r²SCAN+rVV10 predicts that the band of the skeletal bend at CH bonded to two C and two Mo (mixed with the skeletal bend at C bonded to two C and two Mo; the higher in wavenumber of 2 such; one mode per cell) at the reacting site after the step C5H5* → C5H4* + H* (earlier: Cp is adsorbed alone) on pristine Mo(110) (1.1 nm² surface cell) (remark: such values missed their lab check in r2SCAN+rVV10; the product may have lower forms) has a harmonic vibrational frequency of 630 cm⁻¹.